r2SCAN predicts that Th11Os8Ta2B2O20 in No. 123 has a volume of 14.8 Å³ per atom.
r2SCAN+rVV10 gives SbAsTe3 in No. 12 a volume of 31.4 Å³ per atom.
HSE06 gives Hf2ZrO6 in P42/mnm a volume of 12.6 Å³ per atom.
r2SCAN gives MgMn2AlGe2 in No. 129 a volume of 16.4 Å³ per atom.
r2SCAN predicts that SrMn3HfN5 in No. 15 has a volume of 12.6 Å³ per atom.
r2SCAN gives ZrSnGe in Cmcm a volume of 21.7 Å³ per atom.
r2SCAN gives SrVO3F in No. 14 a volume of 14.1 Å³ per atom.
r2SCAN+U predicts that AuCrF3 in P4/mmm has a volume of 13.1 Å³ per atom.
r2SCAN+rVV10 gives Sn3MoO6 in P21/c a volume of 14.6 Å³ per atom.
r2SCAN+rVV10 gives Li5AsO in No. 11 a volume of 12.2 Å³ per atom.
r2SCAN gives SrRe2O7 in C2/c (no spin) a volume of 11.9 Å³ per atom.
r2SCAN+U gives AgCuF3 in No. 2 a volume of 12.4 Å³ per atom.
r2SCAN gives CrNi2Ga2 in No. 65 a volume of 12.3 Å³ per atom.
r2SCAN+U+rVV10 gives BiNi3O6 in Pbcm a volume of 10.3 Å³ per atom.
r2SCAN gives Mo3In in No. 223 a volume of 16.5 Å³ per atom.
r2SCAN predicts that Zr3BN5 in No. 174 has a volume of 12.9 Å³ per atom.
r2SCAN predicts that BaMo4Sb12 in No. 204 has a volume of 27.2 Å³ per atom.
r2SCAN gives Y4Ge in P21/c (no spin) a volume of 29.7 Å³ per atom.
r2SCAN predicts that NaTaO2 in P63/mmc has a volume of 10.8 Å³ per atom.
r2SCAN predicts that Cr4MnAl2 in I4/mmm has a volume of 13.5 Å³ per atom.
r2SCAN+U+rVV10 gives MoF4 (molybdenum tetrafluoride) in No. 87 a volume of 13.4 Å³ per atom.
r2SCAN predicts that CaFeNiP2 in No. 119 has a volume of 14.8 Å³ per atom.
r2SCAN gives Ti4Co2Pd3Sn4 in P42/nmc a volume of 17.9 Å³ per atom.
r2SCAN gives Ga2IrO5 in C2/m a volume of 10.6 Å³ per atom.